Calculated properties

compound & space group & system & method & remark & result \\
\hline
wurtzite Ga$_{0.75}$Sc$_{0.25}$N doped with 2.08% In on the cation sites & - & σ = 0, single SQS configuration, Ga$_{35}$Sc$_{12}$InN$_{48}$ & DFT (LDA) & the same calculation in r2SCAN+rVV10 missed its lab check & optical permittivity perpendicular to c 6.08; optical permittivity along c 6.26 \\
Cl at the coincidence boundary between Rh (111) and TiN (001) & - & solute coverage 1 atom per 1.00 nm², 16:11 coincidence cell, 4.3° rotation, TiN strained 2.4% and -0.8% & DFT-PBEsol & the same calculation in r2SCAN missed its lab check; an idealized interface, with no sites tried inside the TiN & Rice-Wang change in the work of separation per solute atom (negative if embrittling) (solute on the TiN fracture surface) -3.19 eV \\
conversion of the SiIOC(CH$_3$)(CHC(CH$_3$)(O)) adsorbate to acetylacetonate and SiI adspecies at the Ru/Si-terminated (110) surface of the CsCl-type phase of RuSi & - & acac: acetylacetonate & RPBE//rev-vdW-DF2 & - & activation barrier from the adsorbed reactant 0.73 eV \\
Si(100)-(2×1), with one OH and one H on each dimer, and every OH on the same side of the row & - & band of the O-H stretch of OH bonded to Si (4 modes per cell), 1.2 nm² cell & DFT-PBEsol & - & mean length of the stretching bonds 0.974 Å \\
AlN(0001) with 3/4 ML NH$_2$ and 1/4 ML NH$_3$ on the top-layer Al atoms & - & (benzene)(1,3-cyclohexadiene)ruthenium adsorbed, 1.00 nm² periodic slab, gas held at 10 Pa & transition-state theory on ωB97M-V//r2SCAN+rVV10 & not checked against measurements; the polar slab has an unscreened field & log10 of the equilibrium fractional coverage by the intact molecule, ignoring reactions (250 °C) -7.0 \\
wurtzite GaN & P63mc & Hf on Ga's site, charge +1 & DFT (r2SCAN) & - & Bader charge of N (mean over 4 atoms 2.0 Å from the defect's centre) -1.65 e; Bader charge of N (one atom 3.1 Å from the defect's centre) -1.63 e; Bader charge of Ga (mean over 9 atoms 3.2 Å from the defect's centre) 1.61 e; Bader charge of Ga (mean over 3 atoms 3.3 Å from the defect's centre) 1.61 e \\
aqueous conversion of [WO2(C2O4)(OH)2]²⁻ (distorted octahedral, singlet, ligand bound by 2 carboxyl O) to [WO3(C2O4)]²⁻ (trigonal bipyramidal, singlet, ligand bound by 2 carboxyl O) & - & balanced by liquid water; ligand, in any protonation state: oxalate & LC-ωPBE-D3(BJ)/SMD//B3LYP-D4 with no outer waters & not checked against measurements & standard Gibbs energy change at 25 °C 14.1 kJ/mol \\
a-InGaZnO$_4$ model prepared by cooling at 270 K/ps & - & O atom (neighbours Zn at 1.88 Å (which has 4 O), In at 2.15 Å (5 O), In at 2.21 Å (6 O), In at 2.49 Å (6 O)), quenched sample no. 4, free of defects & r2SCAN ΔSCF & not checked against measurements; a learned potential made the glass & core-level O 1s binding-energy shift (relative to its element's mean in the defect-free film) -0.41 eV \\
amorphous SiO$_2$ with a surface Si-CH$_3$ density of 4.1 nm⁻² & - & surface Si atom (bonded to 3 O, and to O of the adsorbate; 1.1 Å below the adsorbate-free surface's top heavy atom) beside reacted acetylacetone (enol) (turned into C6H11O2 (with CH3 from the slab, on Si)), at a coverage of 0.69/nm² & r2SCAN ΔSCF on r2SCAN+rVV10 geometries & its lab check passed, but had no case like this; one small patch, and a learned potential made the glass; other products may be lower & core-level Si 2p3/2 binding energy (from the vacuum level of the adsorbate-free surface, calibrated to one measured line) 107.94 eV; core-level Si 2p3/2 binding-energy shift (relative to the substrate's own line) -0.15 eV; initial-state part of the Si 2p3/2 shift (relative to the substrate's own line) -0.17 eV; final-state (screening) part of the Si 2p3/2 shift (relative to the substrate's own line) 0.02 eV \\
(001) CuCl$_2$ & - & reaction Cu* + 2 Cl* + 2 CH3CN(g) → Cu vacancy + CuCl2(CH3CN)2(g) at a top Cu atom (originally bonded to 4 Cl), lateral cell area of 1.67 nm² & rev-vdW-DF2//r2SCAN+rVV10 & not checked against measurements; a lower magnetic state may exist; its electronic state is in doubt & overall reaction energy per atom removed 1.71 eV \\
clean copper (100) surface & - & ordered monolayer of the phosphonic acid C6H7O3P (R-PO(OH)2 → RPO3H* + ½ H2, R = phenyl), grafting density 4.51 molecules/nm², 2 per simulation cell & optB88-vdW on rev-vdW-DF2 geometries & this kind of calculation missed its lab check; such changes were mostly too negative; noisy by about 0.05 eV & change in work function on coating -1.72 eV \\
WOF$_4$ adsorbed on the hydroxylated (0001) surface of α-Al$_2$O$_3$, with 15.3 bridging OH groups per nm² & - & 0.73 intact molecules per nm² & HSE06-D3//r2SCAN+rVV10 & not checked against measurements & adsorption energy (negative if bound) -1.48 eV \\
Ru(10-10) slab with a single C-for-Ru substitution at 0.7 Å depth & - & C displaced from the lattice site after relaxation & rev-vdW-DF2 & - & height of C above the clean surface's top atoms 0.25 Å; displacement of C from the lattice site 1.43 Å; distance from C to the nearest Ru 1.92 Å; Bader charge of C -0.57 e; largest displacement of a host atom 0.26 Å \\
aqueous conversion of [SnCl2(OH)]⁻ (trigonal pyramidal, singlet) to [SnCl2(OH)(H2O)]⁻ (seesaw, singlet) & - & H₂O(l) used to balance the equation & ωB97M-V/SMD//B3LYP-D4 with 12 explicit outer waters and a learned potential's vibrations & not checked against measurements; unsure by about 10 kJ/mol & standard Gibbs energy change at 25 °C 16.0 kJ/mol \\
aqueous [Cr(NH$_3$)(H$_2$O)$_5$]³⁺ ion & - & six-coordinate octahedral, total spin 3/2 & B3LYP-D4/C-PCM with no outer waters & - & O-H bond length of the most positive H 0.975 Å; zero-point energy 435.6 kJ/mol; coordination number of Cr 6 \\
H$_2$* → 2 H* on O-precovered Mo(110) (10.7 O/nm²) & - & simulation cell of 1.12 nm² in the surface plane & harmonic transition-state theory on rev-vdW-DF2 & this method missed its lab check on clean surfaces' barriers; the layer rearranges into a lower form than its reference; the layer has a lower arrangement that the search missed & log10 of the backward rate constant in s⁻¹ (300 °C, per site at unit coverages) 5.9 \\
aqueous acid–base equilibrium [Ta(C$_2$O$_4$)(OH)$_3$(H$_2$O)] ⇌ H⁺ + [Ta(C$_2$O$_4$)(OH)$_4$]⁻ & - & ligand, in any protonation state: oxalate & PBE0-D3(BJ)/SMD//B3LYP-D4 with 12 explicit outer waters & the same calculation in ωB97M-V/SMD missed its lab check; the method's mean absolute error on like measurements is 2.2 log units & pKa at 25 °C -0.5 \\
gas-phase formation of MoO$_2$BrCl and SiH$_2$BrCl from MoO$_2$Br$_2$ and SiH$_2$Cl$_2$ via ligand exchange & - & - & PW6B95-D3(BJ)//ωB97X-D3(BJ) & not checked against measurements & activation enthalpy at 298 K (from separated reactants, singlet path) 98.1 kJ/mol \\
HfCp(NMe2)3 adsorbed on bare Si0.5Ge0.5(100), with buckled dimers (p(2×2)) & - & coverage 0.82 per nm², reacted: split into HfC9H17N2 (on Ge) and C2H6N (on Si), 1 Hf-N bond opened & RPBE-D3//r2SCAN+rVV10 & the same calculation in r2SCAN+rVV10 missed its lab check; one random arrangement of the alloy; other products may be lower & reactive adsorption energy from the gas (negative if exothermic) -2.06 eV \\
aqueous cleavage of the Si-O bond of Si(C2H5)(OH)2-OSiH3 (a cluster model of a low-k film or a silane's monolayer) by water (helped by H3PO4) & - & 3 added explicit waters, c(etchant) = 1 mol/L, along the associative path & PBE0-D3(BJ)/SMD//B3LYP-D4 & this method missed its lab check & Gibbs energy of the reactant complex relative to the separated reactants (25 °C) 12.3 kJ/mol; Gibbs energy of the first transition state relative to the separated reactants (Si-O forms, 25 °C) 77.4 kJ/mol; Gibbs energy of the intermediate relative to the separated reactants (adduct, 25 °C) 73.0 kJ/mol; Gibbs energy of the second transition state relative to the separated reactants (Si-O breaks and 2 H transfers, 25 °C) 95.1 kJ/mol; Gibbs energy of the product complex relative to the separated reactants (25 °C) 34.5 kJ/mol \\
fluorine transfer from adsorbed PF$_2$ to the Si-terminated (10-11) surface of hexagonal MoSi$_2$ to form adsorbed PF & - & - & optB88-vdW//rev-vdW-DF2 & the same calculation in rev-vdW-DF2 missed its lab check; the surface itself rearranges & activation barrier from the adsorbed reactant 0.64 eV \\
bare W(110) & - & reaction HfCp(NMe2)3 → C11H22HfN3* + H* (by C-H scission; HfCp(NMe2)3 = (cyclopentadienyl)tris(dimethylamido)hafnium) at a full inhibitor layer of 1-hexyne (bound by BuCCH → C6H9* + ½ H2; 5.4 per nm²), less one molecule per cell,, 1.48 nm² cell, gas at 10 Pa & transition-state theory on r2SCAN+rVV10 & not checked against measurements; a product has no bond to the surface, and might desorb; an unconfirmed saddle; with estimated vibrations & log10 of the reverse rate constant in s⁻¹ (250 °C) -3.1 \\
gaseous SnClI2⁺ & - & singlet, cation of: chlorodiiodotin & ωB97X-D3(BJ) & - & Hirshfeld charge on the Sn atom 0.63 e; Hirshfeld charge on the Cl atom -0.02 e; Hirshfeld charge on each I atom 0.20 e \\
rutile titanium(IV) oxide & P4$_2$/mnm, no. 136 & magnesium dopant on a titanium site, μ$_i$ = μ$_i$(pure element) for every species & hybrid DFT (HSE06) & a hybrid suits this metal reservoir poorly; not checked against measurements & formation energy with Fermi level in mid gap 3.62 eV; most stable charge with Fermi level in mid gap -2 e; formation energy with Fermi level at valence band top (charge 0) 6.11 eV; formation energy with Fermi level at valence band top (charge -2) 7.03 eV \\